DFT results

Hf2FeIn [P4/mmm], Co_Fe, Co doping level: 12.5% by GGA-PBEsol => a-axis lattice constant 3.026 Å, lattice constant c 7.891 Å, avg. dopant–NN distance (8 neighbors) 2.684 Å, volume change per atom 0.095 %